First-principles data

| compound | case | theory | remark | result |
|---|---|---|---|---|
| amorphous HfO2 with 6.7 OH per 100 Å² of surface | inhibitor layer of butanoic acid (bound by nPrCOOH + OH* → C4H7O2* + H2O), 1.19 nm² supercell | ωB97M-V//r2SCAN+rVV10 | r2SCAN+rVV10 missed its lab check on layers' densities and losses; one patch of a glass that a learned potential made | saturation coverage (until sites run out or further molecules gain over 1.0 eV less than the first) 5.9 molecules per nm² |
| amorphous SiO2 with 4.1 OH per 100 Å² of surface | inhibitor layer of bis(dimethylamino)dimethylsilane (bound by SiMe2(NMe2)2 + H* → SiC4H12N* + C2H7N), 1.45 nm² supercell | r2SCAN+rVV10 | this method missed its lab check on layers' densities and losses; one patch of a glass that a learned potential made; the slab has a lower form | saturation coverage (until sites run out or further molecules gain over 0.7 eV less than the first) 2.1 molecules per nm² |
| pristine W(110) | inhibitor layer of butylphosphonic acid (bound by BuPO3H2 → PC4H10O3* + ½ H2), 1.48 nm² supercell | RPBE//r2SCAN+rVV10 | r2SCAN+rVV10 missed its lab check on layers' densities and losses; its electronic state is in doubt | saturation coverage (until sites run out or further molecules gain over 2.0 eV less than the first) 4.7 molecules per nm² |
| amorphous Al2O3 with 7.2 OH per nm² | inhibitor layer of N,N-dimethylaniline (bound by PhNMe2 → PhNMe2*), 1.11 nm² cell | HSE06-D3(BJ)//r2SCAN+rVV10 | r2SCAN+rVV10 missed its lab check on layers' densities and losses; another form might fill its gaps; one patch of a glass that a learned potential made; the slab has a lower form; this layer may not form | saturation coverage (until sites run out or further molecules gain over 0.5 eV less than the first) 0.9 molecules per nm² |
| amorphous Si3N4 with 4.3 NH2 and 4.3 NH per nm² | inhibitor layer of butanoic acid (bound by nPrCOOH + NH2* → C4H7O2* + NH3), 1.16 nm² cell | ωB97M-V//r2SCAN+rVV10 | r2SCAN+rVV10 missed its lab check on layers' densities and losses; one patch of a glass that a learned potential made; the slab has a lower form | saturation coverage (until sites run out or further molecules gain over 0.6 eV less than the first) 4.3 molecules per nm² |
| pristine Mo(110) | inhibitor layer of p-toluidine (bound by toluidine → C7H8N* + ½ H2), 1.54 nm² supercell | optB88-vdW//r2SCAN+rVV10 | r2SCAN+rVV10 missed its lab check on layers' densities and losses | saturation coverage (until sites run out or further molecules gain over 2.0 eV less than the first) 2.0 molecules per nm² |
| clean TiN(100) | inhibitor layer of aniline (bound by aniline → C6H6N* + ½ H2), 1.78 nm² supercell | optB88-vdW//r2SCAN+rVV10 | r2SCAN+rVV10 missed its lab check on layers' densities and losses; its electronic state is in doubt | saturation coverage (until sites run out or further molecules gain over 0.7 eV less than the first) 4.5 molecules per nm² |